First-principles data

| crystal | space group | system | theory | remark | mean density of states in a window of roughly ±0.2 eV centred on E<sub>F</sub> [states/eV per atom] |
|---|---|---|---|---|---|
| Nb<sub>2</sub>V<sub>3</sub>Mo<sub>2</sub> (10-11) surface | R-3m | thickness t = 11.2 Å | MVS | - | 1.013 |
| Sr2Au3Al6 | P-62m | (10-10) surface, 13.7 Å film | r2SCAN meta-GGA | doubtful | 0.439 |